Simulation summary

compound, system, method, ground-state q_Bader(W) [e], "net Bader charge of the core-ionized tungsten atom, core-hole charge included [e]"
bare W(110), "surface W atom (bonded to 10 W, and to N of the adsorbate; 0.1 Å above the adsorbate-free surface's top heavy atom) beside intact adsorbed NH3, coverage 0.88 per nm²", r2SCAN on r2SCAN+rVV10 geometries, 0.24, -0.35